Computed values

Crystal; Case; Method; Remark; N 1s core-level shift relative to N bonded to 2 C and Si in gas-phase SiH(NMe2)3 [eV]
hydroxylated α-cristobalite SiO2(101) (single silanols, 4.9 OH/nm²); "N atom (in C2H7NSi; bonded to 2 C and Si; accepting an H bond from O) of the adsorbed product of the step O-SiH(NMe2)2* + H → O-SiH(NMe2)* + HNMe2 (earlier: SiH(NMe2)3 binds at O-H and loses NMe2 as HNMe2), adsorbate coverage of 0.61 per nm²"; HSE06 ΔSCF on r2SCAN+rVV10 geometries; "not checked against measurements; the product may have lower forms"; 1.05